Computed values

Task: estimate the scalar-relativistic r2SCAN result for an isolated system of one neutral arsenic atom and one neutral zirconium atom (As → Zr (at rest), vs. E_lab, classical scattering on the repulsive part of V(r), lowest state found) (remark: not checked against measurements).
Answer: nuclear stopping cross section (at 182 eV) 407 eV Å², nuclear stopping cross section (at 546 eV) 751 eV Å², nuclear stopping cross section (at 1821 eV) 1330 eV Å² and nuclear stopping cross section (at 5464 eV) 2130 eV Å²